First-principles data

At the optB88-vdW//r²SCAN+rVV10 level, the reaction [C2H3O2]* + MoCl5 → Cl* + [C2H3O2]MoCl4 at a full inhibitor layer of acetic acid (bound by AcOH + OH* → C2H3O2* + H2O; 3.4 per nm²) on amorphous WO3 surface bearing 4.1 OH groups per square nanometer, a model of the native oxide on W metal (cell footprint 1.46 nm²) (remark: not checked against measurements; from a constrained structure, not a true saddle; one patch of a glass that a learned potential made) shows a transition-state energy relative to the separated reactants of 0.60 eV and a surface reaction barrier starting from the adsorbed state of 1.83 eV.

At the transition-state theory on r²SCAN+rVV10 level, the reaction O-H* + RuCp2 → O-Ru(C5H5)* + CpH (RuCp2 = bis(cyclopentadienyl)ruthenium) on hydroxylated monoclinic HfO2(-111), with 2.3 terminal OH and 2.3 bridging OH per nm² (1.31 nm² cell, gas at 10 Pa) (remark: this method missed its lab check on sticking probabilities; an upper limit; the reference surface relaxed to a lower form) shows a log10 of the site-normalised net rate (s⁻¹) at 150 °C, parallel reactions not considered of -13.9, a log10 of the site-normalised net rate (s⁻¹) at 250 °C, parallel reactions not considered of -11.3, a log10 of the site-normalised net rate (s⁻¹) at 350 °C, parallel reactions not considered of -9.6 and a log10 of the site-normalised net rate (s⁻¹) at 450 °C, parallel reactions not considered of -8.3.

At the ωB97M-V//r²SCAN+rVV10 level, the reaction O-[C3H9Si]* + Ir(MeCp)(chd) → O-Ir(chd)* + [C3H9Si]MeCp (Ir(MeCp)(chd) = (1,3-cyclohexadiene)(methylcyclopentadienyl)iridium) at a full inhibitor layer of (dimethylamino)trimethylsilane (bound by SiMe3(NMe2) + H* → SiC3H9* + C2H7N; 0.7 per nm²) on methylated amorphous SiO2 with 2.8 Si-CH3/nm² and 1.4 OH/nm² (model of SiOCH) (cell footprint 1.45 nm²) (remark: not checked against measurements; a higher saddle may lie on the way; one patch of a glass that a learned potential made; the slab may have a lower form) shows a transition-state energy relative to the separated reactants of 2.80 eV and a surface reaction barrier starting from the adsorbed state of 3.55 eV.

According to transition-state theory on HSE06-D3(BJ)//r²SCAN+rVV10, the reaction N-H* + MoOCl4 → N-MoOCl3* + HCl on silicon (100)-(2×1) surface in which every dimer carries one NH2 group and one hydrogen atom (NH2 always on the same side of the row) (1.18 nm² supercell, gas pressure 10 Pa) (remark: r2SCAN+rVV10 missed its lab check on sticking probabilities; the path was followed in a higher electronic state) has a log10 of the probability of reaction per gas-surface collision at 250 °C of 0.0.

According to transition-state theory on rev-vdW-DF2//r²SCAN+rVV10, the reaction Ge-H* + MoO2Cl2 → Ge-(MoO2Cl2·H)* on Ge(100)-(2×1) with two H per dimer, one on each dimer atom (1.28 nm² supercell, gas pressure 10 Pa) (remark: this method missed its lab check on sticking probabilities; with estimated vibrations) has a lg(k/s⁻¹) for the reaction starting from the adsorbed state, 250 °C of 5.5.

According to transition-state theory on rev-vdW-DF2//r²SCAN+rVV10, the reaction InMe3 → InMe2* + Me* (InMe3 = trimethylindium) at a full inhibitor layer of aniline (bound by aniline → C6H6N* + ½ H2; 4.5 per nm²) on bare TiN(100) (1.78 nm² cell, gas at 10 Pa) (remark: not checked against measurements; a higher saddle may lie on the way; no saddle was found; the product can fall back, so it assumes a further step that takes 1 s; the products lie above the transition state; with estimated vibrations) has a log10 of the site-normalised net rate (s⁻¹) at 150 °C, parallel reactions not considered of -37.9, a log10 of the site-normalised net rate (s⁻¹) at 250 °C, parallel reactions not considered of -33.4 and a log10 of the site-normalised net rate (s⁻¹) at 350 °C, parallel reactions not considered of -30.3.

According to transition-state theory on optB88-vdW//r²SCAN+rVV10, the reaction [C4H6O2]H* + RuO4 → [C4H6O2]ORuO2(OH)* at a full inhibitor layer of butanoic acid (bound by nPrCOOH → C4H7O2* + ½ H2; 6.3 per nm²), less one molecule per cell, on clean Ru(0001) (1.57 nm² supercell, gas pressure 10 Pa) (remark: not checked against measurements; an unconfirmed saddle; the adsorbed precursor is ionized, so this holds only at about one per cell; with estimated vibrations) has a log10 of the site-normalised net rate (s⁻¹) at 150 °C, parallel reactions not considered of -7.9, a log10 of the site-normalised net rate (s⁻¹) at 250 °C, parallel reactions not considered of -6.4 and a log10 of the site-normalised net rate (s⁻¹) at 350 °C, parallel reactions not considered of -5.6.

At the transition-state theory on optB88-vdW//r²SCAN+rVV10 level, the reaction [C2H4S2]H* + Ru(EtCp)2 → [C2H4S2]Ru(EtCp)* + EtCpH (Ru(EtCp)2 = bis(ethylcyclopentadienyl)ruthenium) at a full inhibitor layer of 1,2-ethanedithiol (bound by ethanedithiol → C2H5S2* + ½ H2; 6.1 per nm²) on bare Cu(111) (1.48 nm² cell, gas at 10 Pa) (remark: not checked against measurements; with estimated vibrations) shows an activation energy for reaction out of the adsorbed state from the Arrhenius equation at 250 °C of 1.42 eV, a lg(k/s⁻¹) for the reaction starting from the adsorbed state, 250 °C of 0.2, a log10(k_rev/s⁻¹) at 250 °C of 1.6, an E_a for desorption of the gaseous product (Arrhenius, 250 °C) of 1.58 eV, a log10 of the rate coefficient for desorption of the gaseous product in s⁻¹ at 250 °C of 2.5 and a log10 of the probability of reaction per gas-surface collision at 250 °C of -10.7.

According to transition-state theory on optB88-vdW//r²SCAN+rVV10, the reaction O-[C3H9Si]* + MoCl5 → O-MoCl4* + [C3H9Si]Cl at a full inhibitor layer of (dimethylamino)trimethylsilane (bound by SiMe3(NMe2) + H* → SiC3H9* + C2H7N; 2.8 per nm²) on ZnO(0001) (wurtzite, hydroxylated, bridging OH 5.6/nm²) (1.44 nm² supercell, gas pressure 10 Pa) (remark: not checked against measurements; a surface atom is drawn up, over an unknown barrier; from a constrained structure, not a true saddle; may be too low, as electrons probably enter the slab's coarsely sampled conduction band; other bonds change too; the polar slab has an unscreened field; the top may be a constrained point on the way into the layer; with estimated vibrations) has an activation energy for reaction out of the adsorbed state from the Arrhenius equation at 400 °C of 1.60 eV, a lg(k/s⁻¹) for the reaction starting from the adsorbed state, 400 °C of -0.6, a log10(k_rev/s⁻¹) at 400 °C of -10.2 and a log10 of the probability of reaction per gas-surface collision at 400 °C of -13.7.

At the transition-state theory on rev-vdW-DF2//r²SCAN+rVV10 level, the reaction C6H6N* + H2O → aniline + OH* at a full inhibitor layer of aniline (bound by aniline → C6H6N* + ½ H2; 2.7 per nm²) on clean W(110) (1.48 nm² supercell, gas pressure 10 Pa) (remark: r2SCAN+rVV10 missed its lab check on layers' densities and losses; the loss may only thin the layer) shows a log10 of the site-normalised net rate (s⁻¹) at 150 °C, parallel reactions not considered of -11.8, a log10 of the site-normalised net rate (s⁻¹) at 250 °C, parallel reactions not considered of -8.2, a log10 of the site-normalised net rate (s⁻¹) at 350 °C, parallel reactions not considered of -5.7 and a log10 of the site-normalised net rate (s⁻¹) at 450 °C, parallel reactions not considered of -3.9.

According to transition-state theory on r²SCAN+rVV10, the reaction Mo(PhEt)* + H2 → MoH(PhEt·H)* on hydroxylated monoclinic ZrO2(-111), with 4.5 bridging OH per nm², carrying the product of Mo(PhEt)2 → Mo(PhEt)* + PhEt (1.33 nm² cell, gas at 10 Pa) (remark: not checked against measurements; a lower path may exist; the precursor's own reaction is doubtful) has a log10(A / s⁻¹) for the reaction from the adsorbed state at 250 °C of 12.2.

At the transition-state theory on r²SCAN+rVV10 level, the reaction Ru(tmm)(CO)3 → Ru(tmm)(CO)2* + CO (Ru(tmm)(CO)3 = tricarbonyl(trimethylenemethane)ruthenium) on Si-OH/Ge-H-terminated Si0.5Ge0.5(100), every dimer having OH on its Si and H on its Ge, on alternate sides of the row (1.22 nm² supercell, gas pressure 10 Pa) (remark: this method missed its lab check on sticking probabilities; one random arrangement of the alloy; with estimated vibrations) shows a log10(A / s⁻¹) for the reaction from the adsorbed state at 250 °C of 12.0 and a lg(k/s⁻¹) for the reaction starting from the adsorbed state, 250 °C of -3.8.

At the HSE06-D3(BJ)//r²SCAN+rVV10 level, the reaction Mo(CO)3(cht·H)* + H2 → MoH(CO)3(cht·H)* + H* (with that H on an atom that held the fragment) on a-TiO2 (4.1 OH nm⁻²) bearing O-Mo(CO)3(cht·H)* from O-H* + Mo(cht)(CO)3 → O-Mo(CO)3(cht·H)* (cell footprint 1.46 nm²) (remark: not checked against measurements; one patch of a glass that a learned potential made) shows a reaction energy before product desorption, relative to the separated reactants of 0.02 eV.

According to rev-vdW-DF2//r²SCAN+rVV10, the reaction WCl4* + H2 → WHCl3* + HCl on Cu2O(100) with a bridging-OH density of 5.6 nm⁻² (copper native-oxide model), holding the O-WCl4* left when WCl5 reacts with O-H* and releases HCl (cell footprint 1.43 nm²) (remark: not checked against measurements) has a surface reaction barrier starting from the adsorbed state of 1.17 eV, a transition-state energy relative to the separated reactants of 1.26 eV, a reaction energy before product desorption, relative to the separated reactants of 0.87 eV, a net reaction energy with reactants and products at infinite separation of 1.26 eV and an energy required to desorb the gaseous product of 0.39 eV.

At the transition-state theory on optB88-vdW//r²SCAN+rVV10 level, HfCl4 adsorbed on a full inhibitor layer of ethanol (bound by EtOH + OH* → C2H5O* + H2O; 3.4 per nm²) on amorphous MoO3 with 4.1 OH per nm² (a model of molybdenum's native oxide) (1.46 nm² cell) (remark: not checked against measurements; one patch of a glass that a learned potential made; with estimated vibrations) shows an E_a(molecular desorption, 250 °C) in the Arrhenius rate law of 1.69 eV, a common logarithm of k_des in s⁻¹ for the molecularly adsorbed species leaving intact at 150 °C of -2.3, a common logarithm of k_des in s⁻¹ for the molecularly adsorbed species leaving intact at 250 °C of 1.5 and a common logarithm of k_des in s⁻¹ for the molecularly adsorbed species leaving intact at 350 °C of 4.1.

According to rev-vdW-DF2//r²SCAN+rVV10, the reaction F* + HfCl4 → Cl* + HfFCl3 at a full inhibitor layer of aniline (bound by aniline → aniline*; 0.9 per nm²) on a-Al2O3 with 7.2 F/nm² (cell footprint 1.11 nm²) (remark: not checked against measurements; in the adsorbed product the ligand only bridges to the surface; one patch of a glass that a learned potential made; the slab has a lower form) has a reaction energy before product desorption, relative to the separated reactants of -1.06 eV.

At the transition-state theory on r²SCAN+rVV10 level, the reaction [C6H6N]* + Ru(tmm)(CO)3 → [C6H6N]Ru(tmm)(CO)2* + CO (Ru(tmm)(CO)3 = tricarbonyl(trimethylenemethane)ruthenium) at a full inhibitor layer of aniline (bound by aniline → C6H6N* + ½ H2; 3.0 per nm²), less one molecule per cell, on bare Rh(111) (0.99 nm² cell, gas at 10 Pa) (remark: not checked against measurements; from a constrained structure, not a true saddle; r2SCAN+rVV10's magnetism here may be an artefact; the product can fall back, so it assumes a further step that takes 1 s; with estimated vibrations) shows a log10 of the site-normalised net rate (s⁻¹) at 150 °C, parallel reactions not considered of 3.8, a log10 of the site-normalised net rate (s⁻¹) at 250 °C, parallel reactions not considered of 1.7 and a log10 of the site-normalised net rate (s⁻¹) at 350 °C, parallel reactions not considered of -0.8.

According to r²SCAN+rVV10, the reaction [C2H4S2]H* + Hf(NMe2)4 → [C2H4S2]Hf(NMe2)3* + HNMe2 (Hf(NMe2)4 = tetrakis(dimethylamido)hafnium) at a full inhibitor layer of 1,2-ethanedithiol (bound by ethanedithiol + NH2* → C2H5S2* + NH3; 3.4 per nm²) on amorphous Si3N4 surface with 4.3 NH2 nm⁻² and 4.3 NH nm⁻² (cell footprint 1.16 nm²) (remark: one patch of a glass that a learned potential made; the reference layer relaxed to a lower form; the slab has a lower form) has a transition-state H–N distance (reacting atoms) of 1.61 Å, a transition-state Hf–S distance (reacting atoms) of 3.21 Å, a transition-state S–H distance (reacting atoms) of 1.47 Å and a transition-state Hf–N distance (reacting atoms) of 2.11 Å.

At the ωB97M-V//r²SCAN+rVV10 level, MoF6 adsorbed on hydroxylated rutile SnO2(110), with 4.7 terminal OH and 4.7 bridging OH per nm² (1.29 nm² cell) (remark: not checked against measurements; includes a surface proton's move; sensitive to the slab's thickness) shows an E_ads of the molecule (negative = bound) of -1.29 eV.

According to transition-state theory on rev-vdW-DF2//r²SCAN+rVV10, Mo(CO)6 adsorbed on a full inhibitor layer of (dimethylamino)dimethyl(octyl)silane (bound by SiMe2(nOct)(NMe2) → SiC12H28N* + ½ H2; 2.6 per nm²) on bare Mo(110) (1.54 nm² cell, gas at 10 Pa) (remark: not checked against measurements; with estimated vibrations) has a log10 of the equilibrium fractional coverage by the intact molecule at 250 °C, ignoring reactions of -8.7.

At the transition-state theory on optB88-vdW//r²SCAN+rVV10 level, the reaction Hf(NMe2)4 → C8H23HfN4* + H* (by C-H scission; Hf(NMe2)4 = tetrakis(dimethylamido)hafnium) at a full inhibitor layer of butylphosphonic acid (bound by BuPO3H2 → PC4H10O3* + ½ H2; 5.4 per nm²) on clean Co(0001) (1.47 nm² supercell, gas pressure 10 Pa) (remark: not checked against measurements; a surface atom is drawn up, over an unknown barrier; from a constrained structure, not a true saddle; the final products' energy is unknown; with estimated vibrations) shows a log10 of the site-normalised net rate (s⁻¹) at 150 °C, parallel reactions not considered of -76.2, a log10 of the site-normalised net rate (s⁻¹) at 250 °C, parallel reactions not considered of -62.7 and a log10 of the site-normalised net rate (s⁻¹) at 350 °C, parallel reactions not considered of -53.5.